[GW (G₀W₀@r2SCAN)] lithium orthoniobate [C2/m]: calculated smallest direct gap = 4.395 eV
[HSE] CuAl2S3I [Cm], +3% uniaxial strain along [100]: calculated smallest direct gap = 2.835 eV, energy relative to the unstrained cell = 4.791 meV/atom, uniaxial stress, positive in tension = 2.241 GPa
[HSE] AsGa5P2Sb2 [I-4m2]: calculated smallest direct gap = 1.052 eV
[PBE0] AgBaN [C2/c]: calculated smallest direct gap = 1.829 eV